## bare RuAl(110), surface Ru atom (bonded to 6 Al and 4 Ru, and to 2 Cl of the adsorbate; 0.2 Å above the adsorbate-free surface's top heavy atom) beside reacted NbCl5 (split into Cl3Nb (on Al and Ru) and 2 × Cl (on Al and Ru)), coverage 1.00 per nm²
RPBE ΔSCF on r²SCAN+rVV10 geometries results
remark: its lab check passed, but had no case like this; other products may be lower
Ru 3d5/2 CLS relative to the substrate component: 0.16 eV